Simulation summary

[r²SCAN+D3(BJ)] 1T-hafnium(IV) selenide [P-3m1]: volume = 25.1 Å³/atom
[r2SCAN] Co7Ni5 [Pmm2]: net moment = 1.34 μB/atom
[SOGGA11] C6H2Br2N2O [P212121], pressurized to 1 GPa: mean electron mass = 5.07 m_e
[WC] Fe6GaGe [P-6m2]: density of states within about 0.2 eV of the Fermi level = 0.616 states/eV per atom, spin polarisation near the Fermi level = -23.42 %, largest spin moment on one atom = 2.190 μB
[PBEsol] In3S4 [Cmmm], -3% uniaxial strain along [010] (remark: doubtful): energy relative to the unstrained cell = 7.225 meV/atom
[LDA] YTiPt6 [P4/mmm] (remark: doubtful: it includes the strain energy of another functional's geometry): energy of formation = -0.96 eV/atom
[MACE-MPA-0+D3(BJ) (machine-learned potential)] In3GaPAs3 [P3m1], +1.5% biaxial strain in the (0001) plane: energy relative to the unstrained cell = 4.561 meV/atom, mean in-plane stress, positive in tension = 1.789 GPa
[PBEsol] CoIrSb2O8 [P-1], -1.5% isotropic strain within the (010) plane: density of states within about 0.4 eV of the Fermi level = 0.472 states/eV per atom, energy relative to the unstrained cell = 3.373 meV/atom, mean in-plane stress, positive in tension = -3.005 GPa